| Crystal | System | Theory | Remark | Result |
|---|---|---|---|---|
| amorphous HfO$_2$ film surface with an areal OH density of 6.7/nm² | reaction Hf(NMe2)4 → HfC8H24N4(H)* (in which the surface's O-H bond parts, with what it took from the surface in brackets; Hf(NMe2)4 = tetrakis(dimethylamido)hafnium) at a full inhibitor layer of (3-aminopropyl)triethoxysilane (bound by APTES + H* → SiC7H18NO2* + C2H6O; 1.7 per nm²), less one molecule per cell,, cell footprint 1.19 nm², gas pressure set to 10 Pa | transition-state theory on r²SCAN+rVV10 | not checked against measurements; from a constrained structure, not a true saddle; one patch of a glass that a learned potential made; the product can fall back, so it assumes a further step that takes 1 s; the reference layer relaxed to a lower form; with estimated vibrations | log10 of the net rate per site in s⁻¹ at 150 °C, ignoring competing reactions 3.8; log10 of the net rate per site in s⁻¹ at 250 °C, ignoring competing reactions -0.6; log10 of the net rate per site in s⁻¹ at 350 °C, ignoring competing reactions -3.8 |
| clean (100)-oriented TiN surface | reaction C2F3O2* + H2 → CF3COOH + H* at a full inhibitor layer of CF3COOH (bound by CF3COOH → C2O2F3* + ½ H2; 5.6 per nm²), cell footprint 1.78 nm², gas pressure set to 10 Pa | transition-state theory on r²SCAN+rVV10 | this method missed its lab check on layers' densities and losses | Arrhenius activation energy for product desorption into the gas phase at 250 °C 1.40 eV; log10 of the prefactor of desorption of the gaseous product in s⁻¹ at 250 °C 18.6; log10 k in s⁻¹ for the product desorption step at 250 °C 5.1 |
| clean (110) facet of W | reaction [C4H9S]* + MoOF4 → F* + [C4H9S]MoOF3* at a full inhibitor layer of butanethiol (bound by BuSH → C4H9S* + ½ H2; 6.1 per nm²), cell footprint 1.48 nm², gas pressure set to 10 Pa | transition-state theory on rev-vdW-DF2//r²SCAN+rVV10 | not checked against measurements; from a constrained structure, not a true saddle; the adsorbed precursor is ionized, so this holds only at about one per cell; the separated products may be too high; the top may be a constrained point on the way into the layer; with estimated vibrations | log10 of the net rate per site in s⁻¹ at 250 °C, ignoring competing reactions -13.5; log10 of the net rate per site in s⁻¹ at 400 °C, ignoring competing reactions -10.7; log10 of the net rate per site in s⁻¹ at 550 °C, ignoring competing reactions -9.1 |